Computed values

We ran a mean-field microkinetic model on RPBE//rev-vdW-DF2 (worse than guessing on published processes) on thermal AB-cycle ALD of WSi$_2$ (A = WCl$_6$, B = SiH$_3$Cl) on Si-terminated tetragonal WSi$_2$(112) (doses: 10 Pa for 2 s then 100 Pa for 10 s, with 5 s purges) (remark: this model missed its lab check; some by-products' volatility is assumed; saturation is unsure, as dense layers rebuild the surface; etching; that may be false, as this functional puts deposition too far uphill; etching may be this functional's error) and found that its net Si growth per cycle at 400 °C is -4.2 atoms/nm² and its net W growth per cycle at 400 °C is -2.1 atoms/nm².

We ran r2SCAN+rVV10 on the etch reaction LiF(s) + 2 NH3(g) → LiF(NH3)2(g) of bulk LiF in Fm-3m and found that its overall ΔE per removed atom is 1.36 eV.

We ran r²SCAN on the polar Pca2₁ phase of ZrO$_2$ with 3.12 cat.% Mg and compensating vacancies on 1.56% of O sites (film orientation (111), +3% biaxial strain, single quasi-random Zr$_{31}$MgO$_{63}$ supercell, lowest unconstrained path located for switching 32 formula units) (remark: not checked against measurements; the polar phase is strongly distorted) and found that its energy barrier for polarization reversal is 10.2 meV per formula unit.

We ran PBE0-D3(BJ)/SMD//B3LYP-D4 on OH⁻-mediated Si–Sn bond scission in the SiGeSn model cluster SiF$_3$-SnH$_3$ in water (microsolvated by 3 extra waters, 1 mol/L etchant, associative route) (remark: this method missed its lab check; no saddle was found, so a constrained structure stands in for it; in ωB97M-V/SMD it lies below a neighboring minimum, so is no barrier from that side) and found that its ΔG at 25 °C from the separated reactants to the first transition state (Si–O bond formation with hydrogen transfer) is 35.0 kJ mol⁻¹.

We ran scalar-relativistic CCSD(T) on a two-atom system of uncharged Be and Pb in free space (lowest-energy electronic solution found, vs. two non-interacting atoms) (remark: not checked against measurements) and found that its E$_{int}$ at R = 0.3 Å is 2165.1 eV, its E$_{int}$ at R = 0.35 Å is 1484.2 eV, its E$_{int}$ at R = 0.4 Å is 1046.3 eV, its E$_{int}$ at R = 0.45 Å is 759.9 eV, its E$_{int}$ at R = 0.5 Å is 567.6 eV and its E$_{int}$ at R = 0.6 Å is 337.8 eV.

We ran r²SCAN on a B-on-Si substitution paired with a F-on-O substitution in α-quartz SiO$_2$ (net charge 0 e) (remark: such values missed their lab check) and found that its O 1s initial-state CLS (binding-energy scale, perfect-crystal reference) of one atom at a distance of 1.8 Å from the defect centre is -0.08 eV, its initial-state O 1s core-level binding-energy shift relative to the perfect crystal (single atom 1.9 Å from the defect center, lower value of the 2 inequivalent sites at that distance) is -0.10 eV, its initial-state O 1s core-level binding energy shift relative to the pristine crystal for an atom 1.9 Å from the defect center (higher value of 2 inequivalent site types at that distance) is -0.04 eV, its Si 2p initial-state CLS (binding-energy scale, perfect-crystal reference) of one atom at a distance of 2.6 Å from the defect centre is 0.30 eV, its Si 2p initial-state CLS (binding-energy scale, perfect-crystal reference) of one atom at a distance of 3.0 Å from the defect centre is 0.04 eV and its O 1s initial-state CLS (binding-energy scale, perfect-crystal reference) of one atom at a distance of 3.1 Å from the defect centre is 0.17 eV.

We ran RPBE on r2SCAN geometries on one impact of a neutral 25 eV Ar atom on HfO$_2$($\bar{1}$11) (monoclinic, clean surface) (incident along the normal, aimed at a point 0.1 Å from the highest atom, which is O, on a line that passes 0.10 Å from O at the top and 1.82 Å from Hf 0.9 Å below the top, slab at 0 K) (remark: not checked against measurements; one trajectory, not a mean) and found that its net energy change of the relaxed slab plus any departed species at rest, relative to the pristine slab and the free projectile is 2.46 eV.

When an O atom (bonded to 1 In, 1 Ga and 2 Zn at 2.00 to 2.16 Å) in amorphous In-Ga-Zn-O (In:Ga:Zn = 3:1:2) (defect-free, melt-quenched sample 1) is calculated with r2SCAN with semicore states (remark: such values missed their lab check; a learned potential made the glass), the ¹⁷O quadrupolar coupling constant C_Q is -2.54 MHz.

We ran LAK ΔSCF on r2SCAN geometries on a Ti atom (bonded to 5 N at 1.97 to 2.13 Å; in the electrode's outer plane) in a stack of amorphous HfO$_2$ capacitor with TiN(001) electrodes (remark: atoms' shifts narrowly missed their lab check; one small model of the interface; the stack has a lower, rebuilt form) and found that its Ti 2p3/2 BE (vs. E$_F$, calibrated to one measured line) is 454.85 eV and its Ti 2p BE shift vs. the electrode-interior average is -0.20 eV.

When a bilayer of H-WSTe (S-W-Te from the bottom) on WSe2 in AbA BcB stacking (sites lettered from the bottom, anions in capitals, strained to a common lattice) is calculated with rev-vdW-DF2 (remark: not checked against measurements), the energy of the valence band top measured from the vacuum level above is -3.854 eV and the E$_{CBM}$ − E$_{vac}$ (top side) is -3.264 eV.

We ran r²SCAN on In diffusing interstitially in rocksalt MgO (path: the lowest for long-range travel, charge +1) (remark: a rival form or path lies close; not checked against measurements) and found that its pressure derivative of the migration barrier, dE_m/dP is 3.1 Å3, its dE_m/dε for in-plane biaxial strain, (001) plane (ε > 0 in tension, min. over orientations) is -285 meV/%, its strain derivative of the migration barrier for biaxial strain in the (001) plane (tensile positive), maximum over orientations is 75 meV/%, its lower limit over orientations of the slope of hopping barrier versus tensile strain, uniaxial loading along [110] is -179 meV/% and its largest (most positive) strain coefficient of the migration energy among orientations, under uniaxial tension along [110] is 36 meV/%.

When Re on Mo's site in 2H-MoSe2 in P63/mmc is calculated with HSE (remark: spin-orbit coupling matters here, and is left out; less sure for a partly filled d or f shell; a charge may not be stable), the (0/-1) CTL above the VBM is 1.37 eV and the (0/-1) CTL below the CBM is 0.05 eV.